Computed values

## α-cristobalite SiO2(101) surface with 4.9 NH2 groups per nm², etch step (*O)3Si(OH) + H2O(g) + H2O(g) → (*O)2Si(OH)2 + *OH + H2O(g) (H2O breaking the Si-O back bond, with a second H2O as the proton's relay), supercell cross-section 1.63 nm²
transition-state theory on RPBE//r²SCAN+rVV10 results
remark: r2SCAN+rVV10 missed its lab check on barriers; a lower path may exist; the surface is metastable, as it has a lower form
log10 of the elementary-step rate constant in s⁻¹ from the adsorbed state at T = 25 °C: -22.4
log10 of the elementary-step rate constant in s⁻¹ from the adsorbed state at T = 250 °C: -7.9
log10 of the elementary-step rate constant in s⁻¹ from the adsorbed state at T = 600 °C: -0.2